First-principles data

r²SCAN+rVV10 predicts that MnPt(101) (P4/mmm) deposited on Ca5P3O12F(0001) (P63/m) has a shortest nearest-neighbour distance across the interface of 2.13 Å and an interface dipole (ID) of 1.73 eV. r²SCAN+rVV10 predicts that CuAu3(100) (Pm-3m) deposited on K3Sb(10-11) (P63/mmc) has a shortest nearest-neighbour distance across the interface of 2.64 Å and an interface dipole (ID) of 3.58 eV. r²SCAN+rVV10 gives P-3m1 ZrTe2(0001) on I4/mmm Ca4P2O(101) a shortest nearest-neighbour distance across the interface of 2.99 Å and an interface dipole (ID) of 1.90 eV.